Computed values

Nb3Si5C8 (P3m1), under 6 GPa | PBEsol | atomic volume 11 A^3/atom